Computed values

Compound & System & Method & Remark & Result \\
\hline
hydroxylated (-111) surface of monoclinic HfO$_2$ with terminal and bridging OH coverages of 2.3 and 2.3 nm⁻², respectively & reaction O-H* + MoO2Cl2 → O-MoO2Cl* + HCl at a full inhibitor layer of (dimethylamino)trimethylsilane (bound by SiMe3(NMe2) + H* → SiC3H9* + C2H7N; 3.1 per nm²), 1.31 nm² supercell, gas pressure 10 Pa & transition-state theory on HSE06-D3(BJ)//r²SCAN+rVV10 & not checked against measurements; from a constrained structure, not a true saddle; the products lie above the transition state; with estimated vibrations & log k (base 10, k in s⁻¹) for the surface reaction from the adsorbed state at 400 °C 0.7 \\
TiN(111), with a full layer of O in the places of the next N, and H on one O in three, carrying the product of O-H* + Mo(NMe2)4 → O-Mo(NMe2)3* + HNMe2 & H2 adsorbed, 0.93 nm² cell & rev-vdW-DF2//r²SCAN+rVV10 & not checked against measurements; the precursor's own reaction is doubtful & E$_{ads}$ of the molecule (negative = bound) -0.13 eV \\